MnVRh$_2$ [P4/mmm, tetragonal], superlattice with 1/1 periodicity by MACE-MPA-0 (machine-learned potential) (remark: not the ground state) => Voigt–Reuss–Hill shear modulus 61.54 GPa, VRH-averaged elastic modulus E 163.7 GPa, elastic tensor component C$_{11}$ 259.6 GPa, elastic tensor component C$_{12}$ 49.99 GPa, elastic tensor component C$_{13}$ 158.1 GPa, elastic tensor component C$_{33}$ 239.2 GPa
YCu$_4$In [F$\bar{4}$3m, cubic] by PBEsol => mean atomic volume 15.1 Å³ per atom
Co$_3$Pt [I4/mmm, tetragonal] by EAM (force field) => elastic tensor component C$_{44}$ 89.54 GPa, Voigt-Reuss-Hill Poisson ratio ν$_{VRH}$ 0.373, polycrystalline P-wave velocity 4.536 km/s, polycrystalline transverse sound velocity 2.041 km/s, Debye temperature (elastic) 300.4 K
ZrGe [Pnma] by SevenNet-l3i5 (machine-learned potential) => mean atomic volume 19.1 Å³ per atom
YLuAg$_2$Te$_4$ [P$\bar{3}$m1, trigonal], superlattice with 1/1 periodicity by optB88-vdW => effective mass of electrons 0.54 mₑ
SrCuGaN [P4/nmm, tetragonal] by HSE06 => electronic DOS in a window of about ±0.4 eV centered on the Fermi energy 0.239 states/eV per atom
YInAl$_2$ [P4/mmm, tetragonal] by PBEsol => enthalpy of formation -0.43 eV atom⁻¹
HfTiAs [Cmm2], 2 + 2 superlattice by PBEsol => enthalpy of formation -0.80 eV atom⁻¹
AgCuAuInBi$_2$ [Pmm2, orthorhombic], superlattice with 1/1 periodicity by SCAN => electronic DOS in a window of about ±0.4 eV centered on the Fermi energy 0.348 states/eV per atom
Y4PTeSe2 [P2/m] by r2SCAN => electronic DOS in a window of about ±0.4 eV centered on the Fermi energy 0.374 states/eV per atom
TiCo$_2$Si [Fm$\bar{3}$m, cubic] by PBEsol => net spin moment 0.48 Bohr magnetons per atom; vs experimental value: saturation moment per atom 0.49 μB (L2_1)
ZrTiIr$_6$ [R$\bar{3}$m, rhombohedral], superlattice with 2/2 periodicity by PBEsol => electronic DOS in a window of about ±0.4 eV centered on the Fermi energy 0.721 states/eV per atom